Simulation summary

bare, unpassivated (001) surface of the monoclinic polymorph of HfO2, C atom (in C2H5O; bonded to 3 H and C) of reacted Si(OEt)4 (split into C6H15O3Si (on Hf and O) and C2H5O (on Hf)), surface coverage 0.95 nm⁻²; HSE06 ΔSCF on r2SCAN+rVV10 geometries (remark: its lab check passed, but had no case like this; the surface is metastable, as it has a lower form; other products may be lower); binding energy Eb of the carbon 1s level with respect to the vacuum level of the surface without adsorbates (calibrated to one measured line) 290.54 eV
α-cristobalite SiO2(101) surface with 4.9 single silanol groups per nm², C atom (in C5H14OSbSeSi; bonded to 2 H, O and C) of the adsorbed product of the step O-Sb(OEt)2* + Se(SiMe3)2 → O-Sb(OEt)(Se(SiMe3))* + SiMe3(OEt) (earlier: Sb(OEt)3 binds at O-H and loses OEt as EtOH), surface coverage 0.61 nm⁻²; PBEsol ΔSCF on r2SCAN+rVV10 geometries (remark: its lab check passed, but had no case like this; the product may have lower forms; less sure, as electrons probably drifted into a level that the hole pulls down); binding energy Eb of the carbon 1s level with respect to the vacuum level of the surface without adsorbates (calibrated to one measured line) 291.85 eV
clean NiSi(010) (Pnma setting, b the shortest axis), C atom (bonded to 3 H and C; one of 8 alike) of intact adsorbed Ti(OiPr)4, surface coverage 0.44 nm⁻²; r2SCAN ΔSCF on r2SCAN+rVV10 geometries (remark: its lab check passed, but had no case like this; the thin slab distorts; the surface is metastable, as it has a lower form; partly dissociated, with a bond stretched by over 18%); C 1s core-level binding energy relative to EF (calibrated against one experimental peak) 285.30 eV
bare Cu2O(111) surface, C atom (bonded to 3 H and C; one of 2 alike) of intact adsorbed iPrOH, surface coverage 0.81 nm⁻²; PBEsol ΔSCF on r2SCAN+rVV10 geometries (remark: its lab check passed, but had no case like this; another termination may be more stable; the surface is metastable, as it has a lower form; includes a rearrangement of the slab); binding energy Eb of the carbon 1s level with respect to the vacuum level of the surface without adsorbates (calibrated to one measured line) 290.23 eV